First-principles data

Task: estimate the r2SCAN with HSE06 band edges result for a selenium atom occupying an oxygen lattice site in quartz (SiO$_{2}$) (space group P3$_{2}$21) (remark: a charge may not be stable; an unsure finite-size correction; the carriers may be the host's own; the host's gap may be too narrow).
Answer: charge-state transition level (2+/+) referenced to the VBM 0.03 eV and charge-state transition level (2+/+) under the CBM 7.76 eV